Calculated properties

Compound  System  Functional  Restoring force on Mo at 162.01 fs [eV/Å]  Restoring force on Mo at 206.92 fs [eV/Å]
bare β-Mo2N(001)  recoil ejection of Mo from the surface, Mo atom 0.43 Å below the topmost atom, with 2 Mo-N bonds to the surface, 7.835 eV recoil along the outward surface normal, 1.44 nm² cell, 0 K, single trajectory  r2SCAN molecular dynamics  0.43  0.22